| Compound | Space group | Method | Absorption cross section per particle volume (C_abs/V) for a small sphere immersed in water, 400 to 700 nm [μm²/μm³] | Absorption cross section per particle volume (C_abs/V) for a small sphere immersed in water, 700 to 1350 nm [μm²/μm³] |
|---|---|---|---|---|
| Hf2Rh | Fd-3m | DFT (r2SCAN) | 12 | 4.7 |
| URh6In | P4/mmm | DFT (r2SCAN) | 9.6 | 3.2 |